First-principles data

r2SCAN gives Al2Sr3Si4 in C2/m, #12 an elastic modulus c44 of 39.3 GPa, an elastic modulus c55 of 40.3 GPa, an elastic modulus c66 of 51.1 GPa, an elastic modulus c15 of 3.1 GPa, an elastic modulus c25 of -6.1 GPa and an elastic modulus c35 of -2.7 GPa.

r2SCAN predicts that AlCu in P6/mmm, #191 has a spectral position of the reflectivity minimum of 440 nm and a reflectivity at the dip of 51 %.